aluminium nitride (AlN), K_{Al} center, charge -1, spin 1/2, about Cs symmetry, nucleus: Al with 4 N at 1.88 to 1.90 Å, 3.2 Å from the atom with the most spin, mean of 2 alike | HSE06 hybrid DFT (remark: the isotropic part lacks core polarization) | isotropic ²⁷Al hyperfine coupling a: 1.22 MHz | axial ²⁷Al hyperfine coupling b (A∥ = a + 2b): 0.53 MHz